compound; case; theory; remark; result
oxygen vacancy (V_O) in the vicinity of the SiO2/GaN(1-100) interface; 3.9 Å deep in the a-SiO2 layer measured from interface 1, bonded to 2 Si; HSE06; "one site in one model; this method missed its lab check"; "transition level above valence band of GaN (+2/0) 0.93 eV; transition level below conduction band of GaN (+2/0) 2.28 eV; transition level above valence band of amorphous SiO2 (+2/0) 1.94 eV; transition level below conduction band of amorphous SiO2 (+2/0) 5.53 eV"
an N vacancy near the interface of Si3N4 on GaN(1-100); 0.5 Å into the GaN from interface 2, at a site bonded to 3 Ga + 1 Si; HISS; "one site in one model; the same calculation in HSE06 missed its lab check"; "transition level above valence band of GaN (+1/0) 2.95 eV; transition level above valence band of GaN (0/-1) 2.92 eV"
nitrogen vacancy with an added hydrogen atom near the interface of HfO2 deposited on GaN(0001); 1.5 Å deep in GaN, interface 1, Ga-face (0001) GaN/HfO2; TASK; "one site in one model; includes a wider rearrangement of the stack; its depth differs with its charge; the same calculation in HSE06 missed its lab check"; transition level above valence band of GaN (0/-2) 2.92 eV
O vacancy with added H and F near the interface of Al2O3 on GaN(0001); 0.8 Å inside the a-Al2O3 layer, measured from interface 1 with the Ga-face (0001) of GaN; HSE06; "one site in one model; one charge is only metastable; this method missed its lab check"; transition level above valence band of GaN (+2/+1) 3.31 eV